## Ca2CdH6 (space group Fm-3m)
DFT (r2SCAN) results
remark: without LO-TO splitting
top optical phonon: 1384 cm-1

## TiNbWAl (space group P4mm), at p = 2.5 GPa
DFT (r2SCAN) results
density of states within about 0.2 eV of the Fermi level: 0.526 states/eV per atom
mean Fermi velocity: 2.802 10⁵ m/s